Computed values

Ru(hfac)(CO) adsorbed on Ru(0001), hfac: hexafluoroacetylacetonate by rev-vdW-DF2 -> net Bader charge on the adsorbate -1.29 e, work function change on adsorption (one adsorbate per 1.59 nm²) 0.33 eV, highest harmonic wavenumber of the adsorbate 3055 cm-1
AlMe3 adsorbed on amorphous SiO2 with 4.1 F per nm², molecularly adsorbed at 0.69 per nm² by r2SCAN+rVV10 (remark: one small patch, and a learned potential made the glass; the surface is metastable, as it has a lower form; at best metastable, as a reacted form is lower in r2SCAN+rVV10) -> net Bader charge on the adsorbate 0.04 e, vacuum level shift on adsorption 0.13 eV
C2H5SH adsorbed on bare Ir(111), molecularly adsorbed at 0.98 per nm² by r2SCAN+rVV10 -> net Bader charge on the adsorbate 0.23 e, work function change on adsorption -1.16 eV
atomic F adsorbed on TiN(111), with a full layer of O in the places of the next N, and H on one O in three, adsorbate surface density 1.08 × 10¹⁸ m⁻² by r2SCAN+rVV10 (remark: an idealized termination; a bond of the surface opens) -> net Bader charge on the adsorbate -0.65 e, work function change on adsorption 0.25 eV, magnitude of the adsorbate's Hirshfeld spin moment 0.00 μB
W(CH)_ads on tungsten (110) by rev-vdW-DF2 -> net Bader charge on the adsorbate -0.91 e, work function change on adsorption (one adsorbate per 1.14 nm²) -0.56 eV, highest harmonic wavenumber of the adsorbate 2901 cm-1
CHCHC(C)O_ads on molybdenum (321) by rev-vdW-DF2 -> net Bader charge on the adsorbate -2.30 e, work function change on adsorption (one adsorbate per 1.11 nm²) -0.03 eV, highest harmonic wavenumber of the adsorbate 2999 cm-1
cyclic adsorbate cyclo[CCH(O)CH2CH2CCHCHCH] on a Rh(111) slab by rev-vdW-DF2 -> net Bader charge on the adsorbate -0.71 e, work function change on adsorption (one adsorbate per 1.01 nm²) -0.99 eV, highest harmonic wavenumber of the adsorbate 3060 cm-1
CH3C(CH)CH/MoSi2(10-11) (hexagonal phase, Si termination) by rev-vdW-DF2 -> net Bader charge on the adsorbate -1.67 e, work function change on adsorption (one adsorbate per 1.07 nm²) -0.57 eV, highest harmonic wavenumber of the adsorbate 3027 cm-1
atomic H adsorbed on Al-terminated θ-CuAl2(001) precovered with 2.7 (Cp) per nm², slab cell with a surface area of 1.83 nm² by rev-vdW-DF2 -> net Bader charge on the adsorbate -0.83 e, work function change on adsorption -0.01 eV, highest harmonic wavenumber of the adsorbate 1273 cm-1
Mo2N(001) slab (β phase, Mo/N termination) with CH3C(CH)(CH2)NH2 adsorbed by rev-vdW-DF2 -> net Bader charge on the adsorbate -0.95 e, work function change on adsorption (one adsorbate per 1.08 nm²) -0.38 eV, highest harmonic wavenumber of the adsorbate 3384 cm-1